formula, symmetry, case, theory, remark, result
HfAu, P4/mmm, -, N12, -, "D(E) averaged from about 0.2 eV below to about 0.2 eV above E_F 1.026 states/eV per atom; average band velocity magnitude at E_F 5.311 10⁵ m/s; intraband plasma frequency ω_p (isotropic average) 6.930 eV; Drude ħω_p (ab-plane component) 7.332 eV; ħω_p,c 6.045 eV; ρ × λ (directional average) 6.394 10⁻¹⁶ Ω m²"
In5Al2P4As3, R3m, +1.6% biaxial strain in the (0001) plane, hybrid DFT (HSE06), without LO-TO splitting, highest optical phonon frequency at Γ 437 cm-1
InAl3N2As2, P3m1, +3.6% shear strain between [1-100] and [11-20], DFT-PBEsol, without LO-TO splitting, highest optical phonon frequency at Γ 669 cm-1
lithium hafnium rhodium germanide (LiHfRhGe), "F4̄3m, cubic", -, hybrid DFT (HSE06), -, conduction-band effective mass 0.57 m_e